Simulation summary

* ZrIn6 (Fm-3m, cubic): DFT-LDA D(E) averaged from about 0.2 eV below to about 0.2 eV above EF 0.495 states/eV per atom
* CaRu2S5O (Cm): DFT-LDA (remark: doubtful: it includes the strain energy of another functional's geometry) E_mix (ref. CaRu2O6 and CaRu2S6, both P-31m) 29.2 meV per atom